First-principles data

Compound; System; Functional; Remark; Result
*CCHCHCHC(C)CHC → *CCHC(C)CHCHCC + *H on CN*-precovered Ru(0001), 2.0 CN* nm⁻²; 1.02 nm² of surface per periodic cell; optB88-vdW//rev-vdW-DF2; not checked against measurements; ΔE_rxn (species adsorbed separately) 0.54 eV
the reaction CN* → C* + N* on Al/Ni-terminated NiAl(110); -; rev-vdW-DF2; not checked against measurements; ΔE_rxn (species adsorbed separately) 0.17 eV
the reaction CHCHC* → CHC* + CH* on Rh(111) precovered with 7.9 O per nm²; 1.01 nm² cell; rev-vdW-DF2; "not checked against measurements; the layer rearranges into a higher form than its reference, and a lower one may exist; the search may have missed a lower arrangement of the layer"; ΔE_rxn (species adsorbed separately) 0.46 eV
the reaction SiCl2CH2CHCH2* → CH2CHCH2* + SiCl2* on Ni-terminated δ-Ni2Si(100) (axes b < a < c); -; RPBE//rev-vdW-DF2; not checked against measurements; ΔE_rxn (species adsorbed separately) 0.29 eV
amorphous SiO2 surface bearing 4.1 OH groups per nm²; "reaction [C2H3O2]* + Hf(NMe2)4 → NMe2* + [C2H3O2]Hf(NMe2)3 (Hf(NMe2)4 = tetrakis(dimethylamido)hafnium) at a full inhibitor layer of acetic acid (bound by AcOH + OH* → C2H3O2* + H2O; 3.4 per nm²), less one molecule per cell,, cell footprint 1.45 nm²"; ωB97M-V//r²SCAN+rVV10; "not checked against measurements; one patch of a glass that a learned potential made; the slab has a lower form"; "reaction energy with the products still adsorbed, referenced to the separated reactants -1.69 eV; reaction energy to the fully separated products, referenced to the separated reactants -0.67 eV"
amorphous Si3N4 with 4.3 NH2 and 4.3 NH per nm², carrying the product of Mo(PhEt)2 → Mo(PhEt)* + PhEt; reaction Mo(PhEt)* + H2 → Mo(H2)* + PhEt (with further changes of bonds, with the co-reactant's H-H bond parted), 1.16 nm² cell; r²SCAN+rVV10; "not checked against measurements; its edge-sharing tetrahedra may be unusually reactive; one patch of a glass that a learned potential made; other bonds change too; the precursor's own reaction is doubtful; the slab has a lower form"; "reaction energy with the products still adsorbed, referenced to the separated reactants 0.29 eV; reaction energy to the fully separated products, referenced to the separated reactants 0.91 eV; gaseous product desorption energy 0.62 eV"
porous methylated silica glass (SiCOH) containing two CH3 groups per three Si (modeled by Si27C18O45H54); reaction Si-CH3 + HCl → Si-Cl + CH4 of one molecule with one Si-CH3 bond, lowest-lying among such bonds considered; r²SCAN on r²SCAN+rVV10 geometries; "the same calculation in r2SCAN+rVV10 missed its lab check on reaction energies; the glass is a bond-switching model"; E_products − E_reactants (free molecule and empty glass as reactants, byproduct removed to the gas phase) -1.12 eV
SiH2OC(CH3)(CHC(CH3)(O))* → acac* + SiH2* on Mo(321); acac: acetylacetonate; rev-vdW-DF2; not checked against measurements; ΔE_rxn (species adsorbed separately) -0.55 eV
dissociation of adsorbed SiF into adsorbed F and Si on the Si-terminated IrSi(011) surface (lattice parameters b < a < c); -; RPBE//rev-vdW-DF2; not checked against measurements; ΔE_rxn (species adsorbed separately) -0.13 eV
surface reaction CFO_ads → CF_ads + O_ads on single-crystal Co(0001); -; RPBE//rev-vdW-DF2; not checked against measurements; ΔE_rxn (species adsorbed separately) -0.32 eV
the reaction CHCHCHCHCCHO* → CCHCHCHCCHO* + H* on Ir(211); -; rev-vdW-DF2; not checked against measurements; ΔE_rxn (species adsorbed separately) 0.09 eV
reaction Cu(hfac)* + H* → Cu* + Hhfac* on Cu(111); Hhfac: hexafluoroacetylacetone (enol), hfac: hexafluoroacetylacetonate; r²SCAN+rVV10//rev-vdW-DF2; this method puts whole depositions too far uphill; ΔE_rxn (species adsorbed separately) 1.10 eV
chlorinated (-111) facet of m-HfO2 carrying 9.2 Cl per square nanometre; ligand transfer Cl* + Sn(acac)2 → acac* + SnCl(acac), which hands acac to a top Hf atom (originally bonded to 4 O and 3 Cl), simulation cell with a 1.31 nm² cross-section parallel to the surface; r²SCAN+rVV10; "not checked against measurements; a far lower form of the product probably exists; includes the strain of a crowded layer"; "energy of the separated products relative to the separated reactants -0.20 eV; ΔE_rxn (separated reactants → adsorbed products, before desorption) -0.90 eV; energy change on desorption of the gaseous product 0.70 eV"
Mo(NH2)Br2_ads → MoBr2_ads + NH2_ads on Mo2N(001) (β phase, Mo/N surface termination); -; r²SCAN+rVV10//rev-vdW-DF2; this method puts whole depositions too far uphill; ΔE_rxn (species adsorbed separately) 0.11 eV
amorphous Al2O3 surface bearing 7.2 OH groups per nm²; "reaction [C5H7O2]* + HfCl4 → Cl* + [C5H7O2]HfCl3* at a full inhibitor layer of acetylacetone (enol) (bound by Hacac + OH* → C5H7O2* + H2O; 3.6 per nm²), cell footprint 1.11 nm²"; rev-vdW-DF2//r²SCAN+rVV10; "not checked against measurements; a product has no bond to the surface, and might desorb; one patch of a glass that a learned potential made; the slab has a lower form"; reaction energy with the products still adsorbed, referenced to the separated reactants -1.81 eV
the reaction HfCl* → Hf* + Cl* on Si-terminated HfSi(210) (axes b < c < a); -; rev-vdW-DF2; this method puts whole depositions too far uphill; ΔE_rxn (species adsorbed separately) 0.97 eV
bare Au(111); reaction SiMe3(NMe2) → SiMe3* + NMe2* (dissociative adsorption), 1.16 nm² cell; r²SCAN+rVV10; "not checked against measurements; a structure isn't fully relaxed"; reaction energy ΔE, separated reactants → product 0.38 eV
bare W(110); "reaction [C4H7O]* + Hf(MeCp)2Me(OMe) → Me* + [C4H7O]Hf(MeCp)2(OMe)* (Hf(MeCp)2Me(OMe) = methoxo(methyl)bis(methylcyclopentadienyl)hafnium) at a full inhibitor layer of butanal (bound by butanal → C4H7O* + ½ H2; 4.0 per nm²), 1.48 nm² cell"; rev-vdW-DF2//r²SCAN+rVV10; "not checked against measurements; a product has no bond to the surface, and might desorb"; reaction energy with the products still adsorbed, referenced to the separated reactants -0.45 eV
surface step Ta(CH3)(ads) → Ta(ads) + CH3(ads) on Al3Ta(110) with Al termination; -; RPBE//rev-vdW-DF2; this method puts whole depositions too far uphill; ΔE_rxn (species adsorbed separately) 0.42 eV
dissociation AlH2(acac)* → AlH2* + acac* on the Al/Sc-terminated Al3Sc(111) surface; acac: acetylacetonate; rev-vdW-DF2; this method puts whole depositions too far uphill; ΔE_rxn (species adsorbed separately) -0.05 eV
Si3H8(a) + Cl(a) → SiH3SiH2SiH2(a) + HCl(a) step on the Si termination of TiSi(210) (axis lengths b < c < a); -; optB88-vdW//rev-vdW-DF2; "not checked against measurements; an adsorbate has partly split"; ΔE_rxn (species adsorbed separately) 1.06 eV
hydroxylated monoclinic ZrO2(-111), with 4.5 bridging OH per nm², carrying the product of O-H* + MoO2Cl2 → O-MoO2Cl* + HCl; reaction MoO2Cl* + H2 → (MoO2Cl·H2)* (with its H-H bond parted), cell footprint 1.33 nm²; ωB97M-V//r²SCAN+rVV10; "not checked against measurements; a structure isn't fully relaxed; the precursor's own reaction is doubtful"; reaction energy with the products still adsorbed, referenced to the separated reactants -0.91 eV
*CH3C(O)CHC(CH2)O → *CH3CCHC(CH2)O + *O on the Ni/Si-terminated NiSi(111) facet; -; rev-vdW-DF2; not checked against measurements; ΔE_rxn (species adsorbed separately) -0.69 eV
splitting of chemisorbed COOH into adsorbed CO2 and a hydrogen adatom on Si-terminated C54-type TiSi2(111); -; optB88-vdW//rev-vdW-DF2; not checked against measurements; ΔE_rxn (species adsorbed separately) -0.23 eV
the reaction NH3* → NH2* + H* on N/Ti-terminated TiN(100); -; RPBE//rev-vdW-DF2; not checked against measurements; ΔE_rxn (species adsorbed separately) 0.67 eV
cleavage of chlorine from surface-bound SiCl3CH3, with SiCl2CH3 and Cl both staying adsorbed, on CoSi2(111) terminated by silicon; -; optB88-vdW//rev-vdW-DF2; not checked against measurements; ΔE_rxn (species adsorbed separately) -0.50 eV
dissociation of adsorbed CHNH2 into CHNH* and H* on Al-terminated θ-CuAl2(001); -; optB88-vdW//rev-vdW-DF2; not checked against measurements; ΔE_rxn (species adsorbed separately) 0.32 eV
otherwise clean GaAs(111)A-2×2; reaction H* + H* → H2(g) (recombinative desorption) at two bonded surface atoms (Ga-H and As-H), cell cross-section 1.66 nm² parallel to the surface; RPBE//r²SCAN+rVV10; not checked against measurements; "reaction energy to the separated products -0.45 eV; reaction energy, final state = products on the surface before desorption -0.41 eV; ΔE_des of the gaseous product -0.04 eV"
dimer-reconstructed Si(100)-(2×1) surface with each dimer atom capped by one H; "etch step (*Si)2SiH2 + H(g) → (*Si)SiH3 + *Si• (H• breaking the Si-Si back bond; once the site has reacted with 1 H2), simulation cell with a 1.18 nm² cross-section parallel to the surface"; rev-vdW-DF2//r²SCAN+rVV10; not checked against measurements; ΔE_rxn (separated reactants → product) -1.15 eV
surface reaction CH3OH_ads → CH3_ads + OH_ads on tetragonal WSi2(112), Si termination; -; optB88-vdW//rev-vdW-DF2; not checked against measurements; ΔE_rxn (species adsorbed separately) -2.35 eV
Cu native-oxide surrogate, Cu2O(100) with 5.6 bridging OH per square nanometer; reaction pyridine → C5H4N* + H* (by C-H scission), cell footprint 1.43 nm²; optB88-vdW//r²SCAN+rVV10; not checked against measurements; ΔEr for forming the adsorbed products from the non-interacting reactants, with the surface annealed -0.32 eV
the reaction Ta(CO)2* → Ta(CO)* + CO* on Si-terminated TaSi2(10-12); -; optB88-vdW//rev-vdW-DF2; "this method puts whole depositions too far uphill; the surface itself rearranges"; ΔE_rxn (species adsorbed separately) -0.18 eV